Simulation summary

GGA-PBEsol run on Nb₄Ta₂C₃N₃ (P3m1, #156) finished: bulk resistivity at room temperature = 38 μΩ-cm
r²SCAN run on Au₃PS₄ (I4̄2m, #121) finished: formation enthalpy = 0.0 eV per atom
r2SCAN+D3(BJ)-ATM run on MgCaSrSe₃ (C2/c, #15) finished: atomic volume = 26 Å³/atom
r²SCAN run on Bi₂O₂S (Pnnm, #58), [001] axis strained uniaxially by +0.5% finished: atomic volume = 18 Å³/atom
r²SCAN run on GaInLi₂Te₄ (I4̄2m, #121) finished: calculated minimum direct band gap = 1.194 eV
mBEEF run on NbTiZrN₃ (P312, #149) finished: formation enthalpy = -1.3 eV per atom
PET-OMAD-S (machine-learned potential) run on Cd₃BeSe₂Te₂ (Cmm2, #35) (remark: without LO-TO splitting) finished: highest Γ-point phonon frequency = 424 cm^-1
GGA-PBEsol run on ZnSc₃C (P6₃/m, #176) finished: formation enthalpy = -0.4 eV per atom
GGA-PBEsol run on Na2SrCdCl6 (Fm-3m) finished: atomic volume = 30 Å³/atom
GGA-PBEsol run on ZnCd₂MgO₄ (Pm, #6) finished: Debye temperature from elastic constants = 306.1 K
LDA run on CdCu₂SiSe₂Te₂ (C2, #5) finished: atomic volume = 24 Å³/atom
r2SCAN+SOC run on Al3BAs3Sb (P3m1), on the lattice of Al3BP3Sb finished: DOS within ~0.2 eV of EF = 0.097 states/eV per atom